1. bare TiN(100), reaction [C6H6N]* + TiI4 → I* + [C6H6N]TiI3* at a full inhibitor layer of aniline (bound by aniline → C6H6N* + ½ H2; 4.5 per nm²), 1.78 nm² cell: rev-vdW-DF2//r2SCAN+rVV10 (remark: not checked against measurements; a product has no bond to the surface, and might desorb; other bonds change too) reaction energy (from the separated reactants to the adsorbed products) 0.23 eV
2. bare Cu(111), reaction [C4H9S]* + Cu(hfac)2 → hfac* + [C4H9S]Cu(hfac)* (Cu(hfac)2 = bis(hexafluoroacetylacetonato)copper) at a full inhibitor layer of butanethiol (bound by BuSH → C4H9S* + ½ H2; 6.1 per nm²), 1.48 nm² cell: rev-vdW-DF2//r2SCAN+rVV10 (remark: not checked against measurements; a product has no bond to the surface, and might desorb; a surface atom is drawn up, over an unknown barrier) reaction energy (from the separated reactants to the adsorbed products) 0.19 eV, reaction energy (from the separated reactants to the separated products) 2.87 eV
3. Mo(110) with a (2×1) overlayer of 0.5 ML O in threefold hollow sites, reaction [C6H6N]* + MoO2Cl2 → Cl* + [C6H6N]MoO2Cl at a full inhibitor layer of aniline (bound by aniline → C6H6N* + ½ H2; 3.9 per nm²), less one molecule per cell,, 1.82 nm² cell: optB88-vdW//r2SCAN+rVV10 (remark: not checked against measurements) reaction energy (from the separated reactants to the separated products) 0.55 eV
4. chlorinated (-111) face of monoclinic-phase HfO2 with 2.3 singly coordinated and 6.9 bridging Cl ligands per nm², reaction Mo(CO)6 → Mo(CO)5* + CO, 1.31 nm² cell: HSE06-D3(BJ)//r2SCAN+rVV10 (remark: not checked against measurements; includes the strain of a crowded layer) reaction energy (from the separated reactants to the adsorbed products) 0.30 eV, reaction energy (from the separated reactants to the separated products) 0.51 eV, desorption energy of the gaseous product 0.21 eV
5. OH-terminated wz-CoO(0001), 5.7 bridge-bonded OH per nm², a model for cobalt's native oxide, reaction Ru(tmm)(CO)3 → C7H5O3Ru* + H* (by C-H scission, and then H2O leaves to the gas; Ru(tmm)(CO)3 = tricarbonyl(trimethylenemethane)ruthenium) at a full inhibitor layer of butanethiol (bound by BuSH + OH* → C4H9S* + H2O; 5.7 per nm²), less one molecule per cell,, 1.40 nm² cell: rev-vdW-DF2//r2SCAN+rVV10 (remark: not checked against measurements; this method nearly closes the oxide's gap) reaction energy (from the separated reactants to the adsorbed products) 2.11 eV, reaction energy (from the separated reactants to the separated products) 2.30 eV
6. bare tungsten(110), reaction MoCp2H2 → C10H11Mo* + H* (by C-H scission; MoCp2H2 = bis(cyclopentadienyl)dihydridomolybdenum) at a full inhibitor layer of aniline (bound by aniline → C6H6N* + ½ H2; 2.7 per nm²), 1.48 nm² cell: rev-vdW-DF2//r2SCAN+rVV10 (remark: not checked against measurements; the inhibitors move aside, over an unknown barrier) reaction energy (from the separated reactants to the adsorbed products) -0.10 eV
7. a-SiO2 with an OH site density of 4.1 sites/nm², reaction Mo(MeCp)(CO)2(NO) → Mo(MeCp)(CO)(NO)* + CO (Mo(MeCp)(CO)2(NO) = dicarbonyl(methylcyclopentadienyl)(nitrosyl)molybdenum) at a full inhibitor layer of acetic acid (bound by AcOH + OH* → C2H3O2* + H2O; 3.4 per nm²), 1.45 nm² cell: rev-vdW-DF2//r2SCAN+rVV10 (remark: not checked against measurements; one patch of a glass that a learned potential made; the slab has a lower form) reaction energy (from the separated reactants to the adsorbed products) 1.15 eV
8. amorphous MoO3 with 4.1 OH per nm² (a model of molybdenum's native oxide), carrying the product of O-H* + Ru(C6H6)(chd) → O-Ru(C6H6)(chd·H)*, reaction Ru(C6H6)(chd·H)* + H2 → Ru(chd·H)(H2)* + C6H6, 1.46 nm² cell: rev-vdW-DF2//r2SCAN+rVV10 (remark: not checked against measurements; one patch of a glass that a learned potential made; the precursor's own reaction is doubtful) reaction energy (from the separated reactants to the separated products) 0.82 eV
9. bare Rh(111), reaction Ru(EtCp)2 → Ru(EtCp)* + EtCp* (Ru(EtCp)2 = bis(ethylcyclopentadienyl)ruthenium), 0.99 nm² cell: RPBE//r2SCAN+rVV10 (remark: not checked against measurements; its electronic state is in doubt; r2SCAN+rVV10's magnetism here may be an artefact) reaction energy (from the separated reactants to the adsorbed products, with the surface annealed) -0.09 eV
10. bare ruthenium(0001), reaction RuO4 → RuO3* + O* at a full inhibitor layer of butanoic acid (bound by nPrCOOH → C4H7O2* + ½ H2; 6.3 per nm²), 1.57 nm² cell: rev-vdW-DF2//r2SCAN+rVV10 (remark: not checked against measurements; the inhibitors move aside, over an unknown barrier) reaction energy (from the separated reactants to the adsorbed products) -2.78 eV
11. amorphous WO3 with 4.1 OH per nm² (a model of tungsten's native oxide), carrying the product of O-H* + Ru(tmm)(CO)3 → O-Ru(CO)3(tmm·H)*, reaction Ru(CO)3(tmm·H)* + H2 → RuH(CO)3(tmm·H)* + H* (with that H on an atom that held the fragment), 1.46 nm² cell: r2SCAN+rVV10 (remark: not checked against measurements; a product has no bond to the surface, and might desorb; one patch of a glass that a learned potential made; other bonds change too) reaction energy (from the separated reactants to the adsorbed products, with the surface annealed) -0.20 eV
12. Si(100)-(2×1), with one NH2 and one H on each dimer, and every NH2 on the same side of the row, reaction Ru(tmm)(CO)3 → Ru(tmm)(CO)2* + CO (Ru(tmm)(CO)3 = tricarbonyl(trimethylenemethane)ruthenium), 1.18 nm² cell: ωB97M-V//r2SCAN+rVV10 (remark: not checked against measurements) reaction energy (from the separated reactants to the adsorbed products) 0.16 eV, reaction energy (from the separated reactants to the separated products) 0.35 eV, desorption energy of the gaseous product 0.20 eV
13. bare amorphous Al2O3, reaction Hf(OtBu)4 → Hf(OtBu)3* + OtBu* (Hf(OtBu)4 = tetrakis(tert-butoxo)hafnium), 1.11 nm² cell: optB88-vdW//r2SCAN+rVV10 (remark: not checked against measurements; one patch of a glass that a learned potential made) reaction energy (from the separated reactants to the adsorbed products) -4.96 eV
14. Cl-terminated Si0.5Ge0.5(100)-(2×1) (one Cl per dimer atom), reaction Cl* + SiH3Cl → H* + SiH2Cl2, 1.22 nm² cell: ωB97M-V//r2SCAN+rVV10 (remark: not checked against measurements; one random arrangement of the alloy) reaction energy (from the separated reactants to the adsorbed products) -0.29 eV, reaction energy (from the separated reactants to the separated products) -0.11 eV, desorption energy of the gaseous product 0.18 eV